DFT results

ordered Ga0.5Al0.5P0.5Sb0.5 (space group P-4m2), pressurized to 6 GPa by MN15 -> theoretical direct band gap 2.248 eV
Mo2BaK2O8 (space group R-3m) by DFT (PBEsol) -> theoretical direct band gap 4.581 eV